isolated Co adatom on Ta(110) with 25% Zr in the top layer by r2SCAN+rVV10 (remark: functionals disagree on its spin; the slab's magnetism may be an artefact; the added element's arrangement is assumed) => minimum adatom–Ta distance at the TS of the lowest-barrier hop 2.36 Å, height h at the TS of the most favorable hop, above the top atom of the clean surface 1.68 Å, Bader charge at the saddle point of the lowest-barrier hop -0.48 e, Hirshfeld spin moment (absolute value) of the diffusing adatom at the top of the lowest hopping barrier 1.88 Bohr magnetons